Calculated properties

| crystal | space group | case | method | remark | result |
|---|---|---|---|---|---|
| SnGe3Si2N8 | Pm | neutral N vacancy (site 8 of 8), 28-atom cell, from the pure elements | LDA | doubtful: it includes the strain energy of another functional's geometry | E_f 4.82 eV |
| (100) RuC₂ surface | Pmmn, orthorhombic | t_film = 3.8 Å | PBEsol | - | work function φ 4.80 eV |
| CdH₂O₂ | - | 2D form | HSE06+D3(BJ) | - | electron affinity 1.72 eV |
| Ru2Pt | C2/m | - | PBEsol | - | calculated VBM–CBM gap 0.00 eV |
| NiCu₃ | R3̄m, rhombohedral | - | r²SCAN | - | N(E) within ~0.2 eV of E_F 0.478 states/eV per atom; average Fermi velocity 5.839 10⁵ m/s |
| BiSb₅Se₂Te₇ | Cm, monoclinic | 2D form, 1-layer | r2SCAN+rVV10 | doubtful: it includes the strain energy of another functional's geometry | heat of formation -0.12 eV/atom |
| Pb2SeTe | R-3m | (11-20) surface, 6.8 Å film | MACE-MPA-0 (machine-learned potential) | - | E_surf 0.39 J/m2 |
| In3GaSb4 | P-43m | - | HSE06 | doubtful: it includes the strain energy of another functional's geometry | InSb–GaSb mixing energy (F4̄3m endmembers as reference) 11.35 meV atom⁻¹ |